Calculated properties

Formula & Symmetry & Case & Functional & Remark & Result \\
\hline
Au$_{6}$LiAg & Cmmm & - & r2SCAN meta-GGA & - & longest Ag bond length in the first coordination shell 2.907 angstrom \\
YAgSSe & Cmm2 & under uniaxial strain of +1.5% in the [010] direction & r2SCAN meta-GGA & - & longest Ag bond length in the first coordination shell 2.687 angstrom; avg. transverse strain ε$_{T}$ -0.441 % \\
AgBS$_{2}$ & C2/c & -2% (001) biaxial strain & HSE06+D3 & - & longest Ag bond length in the first coordination shell 2.397 angstrom; (001) out-of-plane strain 1.802 % \\
CsAgAsCl$_{6}$ & C2 & under uniaxial strain of +1% in the [001] direction & r2SCAN meta-GGA & - & longest Ag bond length in the first coordination shell 2.496 angstrom \\
BaAg2SnS2Se2 & C2 & +1% biaxial strain in the (001) plane & HSE06 hybrid DFT & - & longest Ag bond length in the first coordination shell 3.178 angstrom; (001) out-of-plane strain -0.772 % \\
Ag$_{4}$S$_{3}$O$_{3}$ & P1 & -1% (100) biaxial strain & r2SCAN meta-GGA & - & longest Ag bond length in the first coordination shell 2.343 angstrom; (100) out-of-plane strain 2.005 % \\
AgAuS$_{2}$ & C2/m & under uniaxial strain of +2% in the [100] direction & r²SCAN+D3(BJ) & - & longest Ag bond length in the first coordination shell 2.439 angstrom; avg. transverse strain ε$_{T}$ -0.467 % \\
AgCu$_{2}$AuSn$_{2}$ & I4mm & shear strain of +1.8% between the [110] and [001] directions & r2SCAN meta-GGA & doubtful: two programs disagree under PBEsol & longest Ag bond length in the first coordination shell 3.309 angstrom \\